First-principles data

gaseous ZrCl3(acac)⁻, doublet, anion of: (acetylacetonato)trichlorozirconium / ωB97X-D3(BJ) / min ∠Cl-Zr-O 88 degrees / θ_max(Cl–Zr–O) 171 degrees / O–Zr–O valence angle 83 degrees